{"compound": "Ni2AuCu", "space_group": "P4mm", "system": "(110) surface, 3.8 Å film", "method": "r²SCAN", "remark": "doubtful", "E_vac − E_F [eV]": 5.00}
{"compound": "PdAuIn2", "space_group": "P-3m1", "system": "(10-10) surface, 10.9 Å film", "method": "r²SCAN", "E_vac − E_F [eV]": 3.98}
{"compound": "Ta2NbGe2", "space_group": "P4/mbm", "system": "(100) surface plane, t_film = 6.8 Å", "method": "vdW-DF2", "E_vac − E_F [eV]": 4.75}
{"compound": "La2Pd4InAl", "space_group": "P-3m1", "system": "(10-10) surface, 7.8 Å film", "method": "GGA-PBEsol", "E_vac − E_F [eV]": 3.44}
{"compound": "TiAl5", "space_group": "C2/m", "system": "(010) surface plane, t_film = 8.5 Å", "method": "rev-vdW-DF2", "E_vac − E_F [eV]": 4.06}
{"compound": "NiCu", "space_group": "C2/m", "system": "(001) surface plane, t_film = 17.0 Å", "method": "vdW-DF-cx", "E_vac − E_F [eV]": 4.62}
{"compound": "Ca2IrZn6", "space_group": "P-3m1", "system": "(0001) surface, 17.9 Å film", "method": "optPBE-vdW", "E_vac − E_F [eV]": 4.22}
{"compound": "CoPt4Pd", "space_group": "P4/mmm", "system": "(110) surface plane, t_film = 5.8 Å", "method": "GGA-PBEsol", "E_vac − E_F [eV]": 5.48}
{"compound": "CaY2As2", "space_group": "P4/mbm", "system": "(100) surface plane, t_film = 11.6 Å", "method": "GGA-PBEsol", "E_vac − E_F [eV]": 3.52}
{"compound": "Ca3La4", "system": "thin film exposing the (101) face, ~11 Å thick ({771} of the parent cubic lattice), outermost Ca replaced by Li", "method": "BLYP", "E_vac − E_F [eV]": 1.69}
{"compound": "ZrNbNiP", "space_group": "P21/m", "system": "(010) surface, 3.6 Å film", "method": "HSE", "remark": "doubtful", "E_vac − E_F [eV]": 3.32}
{"compound": "Y4PdZn2Al", "space_group": "R-3m", "system": "(10-10) surface plane, t_film = 4.3 Å", "method": "HSEsol", "E_vac − E_F [eV]": 3.17}
{"compound": "ScPdGa", "space_group": "Pnma", "system": "(001) surface plane, t_film = 3.7 Å", "method": "r²SCAN+SOC", "E_vac − E_F [eV]": 4.27}
{"compound": "Ta2WMo2", "space_group": "Fmm2", "system": "(010) surface, 6.8 Å film", "method": "HSE", "E_vac − E_F [eV]": 4.86}
{"compound": "NiSeS", "space_group": "P213", "system": "(001) surface, 14.2 Å film", "method": "MS-B86bl", "E_vac − E_F [eV]": 4.77}
{"compound": "InSb", "system": "thin film exposing the (110) face, about 8 Å thick, with nitrogen in place of the outermost antimony", "method": "SCAN+rVV10", "E_vac − E_F [eV]": 4.47}